{"formula": "H6PtSr2", "sg": "Cmce", "xc": "r2SCAN meta-GGA", "electron density-of-states effective mass [m0]": 1.3, "300 K effective density of conduction-band states NC [cm⁻³]": 3.6e+19, "energy separation between the two lowest conduction bands [eV]": 0.00, "hole effective mass [m0]": 0.31, "hole DOS mass mdh [m0]": 7.8, "VB effective density of states at 300 K [cm⁻³]": 5.5e+20}
{"formula": "Ba2S4Sn", "sg": "Ama2", "xc": "r²SCAN + spin-orbit coupling", "SO split-off energy [eV]": 0.11, "spin-splitting energy ΔE (VB) [meV]": 0.00, "spin-splitting parameter α of the valence band [eV Å]": 0.12, "conduction-band spin splitting Δc [meV]": 0.00}
{"formula": "Ir3PdSi4Y2", "sg": "P-4m2", "xc": "r2SCAN meta-GGA", "CIELAB lightness L*": 77, "color coordinate a*": 0.00, "CIELAB b*": 11, "C*ab": 11}
{"formula": "As2Cs2GaK", "sg": "Ibam", "xc": "r²SCAN+rVV10", "conduction-band effective mass [m0]": 0.19}